Calculated properties

According to r2SCAN+rVV10, Cs6CdO4 [#186] has a minimum Cd–O interatomic distance of 2.19 Å and a minimum Cs–O interatomic distance of 2.79 Å.
According to r²SCAN, Ir-193 Moessbauer spectrometry of Mg3Ru2IrSn3 [#189] has an Ir Mössbauer shift δ (w.r.t. Ir metal) of 0.22 mm/s.